Q: What does rev-vdW-DF2 give for SiH* on Ir(111)?
A: The shortest adsorbate-to-substrate Si–Ir bond distance is 2.34 Å and the length of the Si–H bond in the adsorbed state is 1.50 Å.

Task: estimate the rev-vdW-DF2 result for adsorbed Si atom on IrAl(110) with mixed Al–Ir termination.
Answer: shortest adsorbate-to-substrate Si–Ir bond distance 2.33 Å and shortest adsorbate-to-substrate Si–Al bond distance 2.83 Å

Q: What does rev-vdW-DF2 give for SiClF2 adsorbed on Si-terminated IrSi(011) (axes b < a < c) (remark: some starts fell apart, so it may be short-lived)?
A: The shortest adsorbate-to-substrate Si–Ir bond distance is 2.27 Å, the shortest adsorbate-to-substrate Cl–Si bond distance is 2.37 Å, the longest intra-adsorbate F-Si bond length is 1.61 Å and the length of the Si–Cl bond in the adsorbed state is 2.26 Å.